First-principles data

Compound	Case	Functional	Remark	Result
polar orthorhombic Hf0.25Zr0.75O2 (space group 29) with a cation-site Ce fraction of 6.25%	stress-free, one quasi-random Zr23Hf7Ce2O64 cell	r²SCAN+rVV10	-	mean static dielectric constant at fixed strain 25.2; static dielectric tensor component ε11 at fixed strain, with 1 along the long axis a 21.7; static dielectric tensor component ε22 at constant strain 26.9; static dielectric constant parallel to the polarization axis c at constant strain 27.1
bare (0001) face of ruthenium	reaction HfCpCl3 → Hf(C5H5)Cl2* + Cl* (HfCpCl3 = trichloro(cyclopentadienyl)hafnium) at a full inhibitor layer of acetic acid (bound by AcOH → C2H3O2* + ½ H2; 7.6 per nm²), less one molecule per cell,, 1.57 nm² cell, gas at 10 Pa	transition-state theory on optB88-vdW//r²SCAN+rVV10	not checked against measurements; from a constrained structure, not a true saddle; the inhibitors move aside, over an unknown barrier; with estimated vibrations	log10 of the surface reaction rate constant relative to the adsorbed state, k in s⁻¹, T = 250 °C -17.9
P_i in amorphous Ti42C17N41	relaxed from the largest voids, mean over sites	DFT (r2SCAN)	a learned potential made the glass	q_Bader(P) at the lowest-barrier saddle point 0.02 e; QTAIM atomic volume of P at the saddle point of the hop with the smallest migration barrier 17.5 Å3; magnetic moment on P at the transition state for the lowest-energy-barrier hop 0.0 μ_B; closest-atom distance from P at the transition state of the lowest-barrier diffusion hop 1.87 angstrom
one Mo atom on free-standing monolayer 1H-MoS2 with two S vacancies, one in each face and as close as they can be	-	RPBE on r²SCAN+rVV10 geometries	not checked against measurements; assumes that the spin changes freely	ΔE‡ for passage through the sheet, relative to the landing site 2.79 eV
(001) CuCl2 surface	reaction Cu* + 2 Cl* + N2H4(g) → Cu vacancy + CuCl2(N2H4)(g) at a top Cu atom (originally bonded to 4 Cl), 1.67 nm² cell	HSE06-D3(BJ)//r²SCAN+rVV10	not checked against measurements; a lower magnetic state may exist; its electronic state is in doubt	overall reaction energy per removed atom 2.24 eV
gas-phase reaction Sr(C5Me5)2 + HF → Sr(C5Me5)F + C5Me5H	-	r²SCAN-D4//PBE0-D3(BJ)	not checked against measurements	enthalpy of reaction at 298 K -31.4 kJ mol⁻¹
bare (110) face of molybdenum	reaction Ru(PhEt)(Et-chd) → C16H21Ru* + H* (by C-H scission; Ru(PhEt)(Et-chd) = (1-ethyl-1,4-cyclohexadiene)(ethylbenzene)ruthenium), 1.12 nm² cell	optB88-vdW//r²SCAN+rVV10	r2SCAN+rVV10 missed its lab check on barriers; crowded by its periodic images	apparent activation energy relative to the separated reactants -3.71 eV
4H-SiC(0001), with one H on each top Si atom	band of the Hf-Cl stretch of Cl bonded to Hf (mixed with the motion of the slab's own bonds; 2 modes per cell) at the reacting site after the step Si-H* + HfCl4 → Si-HfCl3* + HCl, 1.0 nm² cell	r²SCAN+rVV10	the product may have lower forms; less sure, as it couples to atoms that were held	intensity-weighted band centre (harmonic) 374 cm⁻¹; ν̃_harm with H replaced by ²H 373 cm⁻¹